Simulation summary

Within DD-PBE0 on HSE06 geometries, the complex formed by a substitutional Zr impurity at the Y site and a substitutional Ca impurity at the Y site (ZrY–CaY) in bixbyite O<sub>3</sub>Y<sub>2</sub> (charge -1, spin 1/2, on the Y site with 6 O at a mean 2.28 Å and the Y site with 6 O at a mean 2.28 Å, about C1 symmetry, nucleus: Y with 6 O at 2.24 to 2.37 Å, 3.81 Å from the atom with the most spin) (remark: hardly checked against measurements for such a metal; the orbital term is left out, and may be large; the isotropic part lacks core polarization) is found to have a ⁸⁹Y isotropic hyperfine coupling constant of -12.3 MHz and an axial component b of the ⁸⁹Y hyperfine tensor (where A∥ = a + 2b) of -2.35 MHz.